First-principles data

* tin thiohypodiphosphate (Sn2P2S6) (P2_1/c, no. 14): r2SCAN+SOC intrinsic carrier concentration n_i at T = 900 K 9.1e+14 per cm³
* Ca3C3Se (P-6m2, no. 187): HSE06+SOC intrinsic carrier concentration n_i at T = 900 K 1.8e+15 per cm³
* BaSnS2 (barium tin sulfide) (P2_1/c, no. 14): r2SCAN+SOC intrinsic carrier concentration n_i at T = 900 K 4.1e+14 per cm³
* TiRuRhGa intermetallic (F-43m, no. 216): HSE06+SOC intrinsic carrier concentration n_i at T = 300 K 3.9e+18 per cm³, intrinsic carrier concentration n_i at T = 900 K 6.9e+19 per cm³
* paraelectric antimony sulfoiodide: HSE06+SOC intrinsic carrier concentration n_i at T = 900 K 9.1e+14 per cm³
* Ca3Pb intermetallic (Pm-3m, no. 221): HSE06+SOC intrinsic carrier concentration n_i at T = 300 K 8.4e+19 per cm³, intrinsic carrier concentration n_i at T = 900 K 2e+20 per cm³
* BaSrTiSe4 (P21/m): r2SCAN+SOC intrinsic carrier concentration n_i at T = 900 K 1.3e+15 per cm³
* lanthanum fluoride selenide (LaSeF) (P6_3/mmc, no. 194): r2SCAN+SOC intrinsic carrier concentration n_i at T = 900 K 2.5e+14 per cm³
* 3R-calcium digermanide: HSE06+SOC intrinsic carrier concentration n_i at T = 300 K 3.9e+20 per cm³, intrinsic carrier concentration n_i at T = 600 K 4.1e+20 per cm³, intrinsic carrier concentration n_i at T = 900 K 4.4e+20 per cm³
* Ca3N2 (R-3c): HSE06+SOC intrinsic carrier concentration n_i at T = 900 K 4.3e+15 per cm³
* orthorhombic BaSi2 (Pnma): HSE06+SOC intrinsic carrier concentration n_i at T = 600 K 4.9e+14 per cm³, intrinsic carrier concentration n_i at T = 900 K 7.7e+16 per cm³
* Cd5TeS4 (I-4m2, no. 119): HSE06+SOC intrinsic carrier concentration n_i at T = 600 K 1.6e+14 per cm³
* Ba2OTe (P4/nmm, no. 129): r2SCAN+SOC intrinsic carrier concentration n_i at T = 900 K 3.6e+14 per cm³
* AgPtAsS2 (Cmc21): HSE06+SOC intrinsic carrier concentration n_i at T = 300 K 2e+13 per cm³
* BaSrOTe (P4/nmm): r2SCAN+SOC intrinsic carrier concentration n_i at T = 900 K 1.1e+15 per cm³
* In2Te2S (C2/m, no. 12): r2SCAN+SOC intrinsic carrier concentration n_i at T = 600 K 8.1e+13 per cm³